DFT results

Cs1 K1 Na2 Te2 (P-3m1) by HSE06 => calculated band gap 2.73 eV
Ag1 Cl3 Na2(100) surface (I4/mmm), 7.8 Å film by N12-SX => ionization potential 5.94 eV
NaNiO2 (Pmmn), (010) surface, 4.5 Å film by PET-OMat-S (machine-learned potential) => surface energy 0.34 J/m2
Al1 As3 In5 Sb3 (Amm2), neutral Al-on-Sb antisite defect (6-fold site), 24-atom cell, from the pure elements by PET-OMat-S (machine-learned potential) => formation energy 0.65 eV
Hf1 Si1 Ti1, (101) film, about 10 Å thick (on the ordered crystal's own axes) by HSE06 => work function 3.11 eV
KVCl6 (F-43m), (110) surface, 13.6 Å film by HISS => ionization potential 8.72 eV
wurtzite manganese monotelluride(11-20) surface, 8.9 Å film by PBEsol (remark: not the ground state) => magnetic moment 2.49 μB/atom
Ta2NbMo2S10 (P1), I substituting for S (site 5 of 10), 1 in 20 by r2SCAN+D3(BJ) => lattice constant a 3.286 Å, lattice constant b 6.457 Å, lattice constant c 14.33 Å, mean distance from the doped site to its 3 nearest neighbours 2.826 Å, change in volume per atom 3.232 %
NbMoS3Se (P1) by MS-PBEl => density of states within about 0.4 eV of the Fermi level 0.531 states/eV per atom
MgSiPAs (Cc) by r2SCAN => formation energy -0.47 eV/atom
Mg4Pd5Cu (P4/mmm), Au substituting for Pd (next to 4 Cu, 4 Mg and 6 Pd), 1 in 20 by r2SCAN+D3(BJ)-ATM => substitution energy 0.22 eV
ordered AlSb₀.₂₅P₀.₇₅ (P-43m) by r2SCAN => density 2.970 g/cm³, mean distance to the nearest neighbour 2.428 Å, lattice constant a 5.650 Å, mean distance from P to its 4 nearest neighbours 2.407 Å, mean distance from Sb to its 4 nearest neighbours 2.574 Å
Cr6 Ge6 Zr1(10-11) surface (P6/mmm), 3.8 Å film by PET-OMat-S (machine-learned potential) => surface energy 1.41 J/m2
Mo2 Nb3 W1(010) surface (Cm), 8.0 Å film by r2SCAN => surface energy 3.27 J/m2
Hf1 Pt2 S3 Se3, Te-for-S substitution (site 2 of 3) in a sheet, 1 in 9 by r2SCAN => ionization potential 5.66 eV
Ir2 Rh1 Te6(100) surface (C2/m), 10.0 Å film by WC (remark: doubtful: it includes the strain energy of another functional's geometry) => surface energy 0.68 J/m2
Ga2 P4 Sr3 (C2/c), Ge-for-Ga substitution, 1 in 8 by r2SCAN => calculated widest gap near the Fermi level 0.939 eV, calculated gap between filled and empty levels 0.000 eV
Ag9 Cu1 (P4/mmm) by PBEsol+D3(BJ) => density of states within about 0.2 eV of the Fermi level 0.279 states/eV per atom
As1 Ga4 P1 Sb2 (R3m) by PBEsol => density of states within about 0.4 eV of the Fermi level 0.058 states/eV per atom
Eu1 Ga1 Ge1 (P6₃/mmc), neutral Eu monovacancy (site 1 of 2), 36-atom cell, from the pure elements by MACE-MPA-0 (machine-learned potential) => formation energy 2.75 eV
aluminium nitride (R3m), neutral Al monovacancy (site 1 of 5), 70-atom cell by optB86b-vdW => net spin moment of the cell 2.998 μB, largest spin moment on one atom 0.425 μB
S1 Se1 Si1 (P-1) by DD-r2SCANH => calculated widest gap near the Fermi level 4.362 eV, calculated gap between filled and empty levels 4.362 eV
C1 Mg2 Rh6(111) surface (Fm-3m), 13.6 Å film by HSE06 => calculated band gap 0.00 eV
Hf1 Pd1 Rh1 Sn1 (F-43m) by r2SCAN => lattice constant a 6.508 Å, density 12.20 g/cm³, mean distance to the nearest neighbour 2.818 Å, shortest distance between two atoms 2.818 Å